According to RPBE on rescaled r2SCAN geometries, the Zr_Cu–S_Cu defect pair in Cu [No. 225] (supercell with 108 lattice sites) (remark: not checked against measurements; only an order of magnitude, with no vibrational entropy) has a log10 of the equilibrium association constant K = [XY]/([X][Y]) in dilute solution at 100 °C (pair and free-solute concentrations per host atom) of 7.4 and a log10 of the equilibrium association constant K = [XY]/([X][Y]) in dilute solution at 400 °C (pair and free-solute concentrations per host atom) of 4.6.

At the RPBE on rescaled r2SCAN geometries level, the Al_Ru–Ti_Ru defect pair in Ru [No. 194] (supercell with 96 lattice sites) (remark: not checked against measurements; only an order of magnitude, with no vibrational entropy) shows a log10 of the equilibrium association constant K = [XY]/([X][Y]) in dilute solution at 100 °C (pair and free-solute concentrations per host atom) of 1.6 and a log10 of the equilibrium association constant K = [XY]/([X][Y]) in dilute solution at 400 °C (pair and free-solute concentrations per host atom) of 1.4.

At the RPBE on rescaled r2SCAN geometries level, the B-H interstitial pair in Mo [No. 229] (supercell with 108 lattice sites) (remark: not checked against measurements; only an order of magnitude, with no vibrational entropy) shows a log10 of the equilibrium association constant K = [XY]/([X][Y]) in dilute solution at 100 °C (pair and free-solute concentrations per host atom) of 1.8 and a log10 of the equilibrium association constant K = [XY]/([X][Y]) in dilute solution at 400 °C (pair and free-solute concentrations per host atom) of 1.3.